Calculated properties

crystal, symmetry, system, theory, remark, result
monoclinic zirconium oxide, P2_1/c, "Ti–Hf defect pair (Ti_Zr–Hf_Zr), charge -1, spin 1/2, about C1 symmetry, nucleus: Zr with 7 O at 2.06 to 2.29 Å, 3.43 Å from the atom with the most spin", r2SCAN on HSE06 geometries, not checked against measurements, quadrupolar coupling constant of ⁹¹Zr -19.8 MHz
rhenium-doped R3m InGaZnO4 with a dopant concentration of 1.4×10²¹ cm⁻³ (11.1% of the indium sites), -, "crystal with Ga and Zn in separate layers, periodic array of neutral dopants, at the undoped r2SCAN lattice, no spin-orbit coupling", r2SCAN, not checked against measurements, "E_F − E_C (rigid-band approximation, undoped host at the same electron concentration) 1.338 eV; DOS at the Fermi level in the rigid-band approximation (undoped host, same electron density) 2.1e+21 per eV per cm³"
hydroxylated α-quartz SiO2(10-10) with 7.6 vicinal silanols nm⁻², -, "etch step (*O)3SiF + HF(g) → (*O)2SiF2 + *OH (HF breaking the Si-O back bond, with a neighbouring group of the surface as the proton's relay), 1.31 nm² cell", r2SCAN+rVV10, -, "Si-F distance at the transition state (a bond that the reaction forms) 1.88 Å; O···H distance in the TS, shorter of the two bonds that form 1.03 angstrom; O-H bond length at the saddle point, longer of two new bonds 1.78 angstrom; scissile F–H bond length in the transition structure 1.56 angstrom; scissile O–H bond length in the transition structure 1.00 angstrom; scissile Si–O bond length in the transition structure 1.70 angstrom"
tetragonal SnO2 (P42/mnm) with 4.17% of the Sn atoms replaced by Te (1.1×10²¹ cm⁻³), -, "periodic array of neutral dopants, at the undoped r2SCAN lattice, no spin-orbit coupling", TASK on r2SCAN geometries, not checked against measurements, "calculated center of gravity of the in-gap impurity band relative to the valence-band maximum 1.70 eV; calculated energy of the in-gap impurity band bottom with respect to the valence band edge 1.42 eV; calculated top of the impurity band in the band gap, measured from the valence band maximum 1.78 eV; electron occupancy of the impurity band in the bandgap 100 %; Te contribution to the impurity band in the band gap 27 %; degree of localisation of the in-gap impurity band on the atoms neighbouring Te 53 %"